W at the Cu Σ3 (111)[1-10] symmetric tilt GB (fcc), substituting for Cu 2.1 Å from the boundary plane, one solute atom per 0.66 nm² by r2SCAN (remark: this method missed its lab check) → segregation energy from a substitutional site in bulk Cu (negative if bound) -0.03 eV